DFT results

Ba2ZnGe2S7 (P-421m, tetragonal) | HSE06 hybrid DFT | computed least direct gap: 2.89 eV | computed band gap with spin-orbit coupling: 2.85 eV
ScO2 (scandium dioxide) (C2/m, monoclinic) | r2SCANh | computed least direct gap: 5.05 eV | density: 4.07 g/cm³ | energy above competing phases: 87 meV/atom
orthorhombic LaInO3 (Pnma) | HSE06 hybrid DFT | computed least direct gap: 4.38 eV | computed band gap with spin-orbit coupling: 4.38 eV
ordered AlSb0.5P0.5 (I-42d, tetragonal) | HSE06 hybrid DFT | computed least direct gap: 1.80 eV
perovskite calcium zirconium sulfide | r2SCANh | computed least direct gap: 2.09 eV | computed band gap with spin-orbit coupling: 2.07 eV | density: 3.40 g/cm³ | energy above competing phases: 33 meV/atom
VSe (P63/mmc) | HSE06 hybrid DFT | computed least direct gap: 2.97 eV
HgCd2Te2Se (Cmc21) | HSE06 hybrid DFT | computed least direct gap: 1.01 eV | computed band gap with spin-orbit coupling: 0.78 eV
ScInIrO6 (P321, trigonal) | r2SCAN meta-GGA | computed least direct gap: 0.84 eV
CdIn2GeP4 (I-42m, tetragonal) | HSE06+D3 | computed least direct gap: 1.77 eV | computed band gap with spin-orbit coupling: 1.75 eV | density: 4.82 g/cm³ | energy above competing phases: 5 meV/atom
Y2ScN3 (P-3m1, trigonal) | HSE06 hybrid DFT | computed least direct gap: 1.63 eV
CuC2N3 (copper(I) dicyanamide) (Cmcm, orthorhombic) | HSE06 hybrid DFT | computed least direct gap: 3.62 eV
Cs4InI5 (R-3m) | HSE06 hybrid DFT | computed least direct gap: 4.13 eV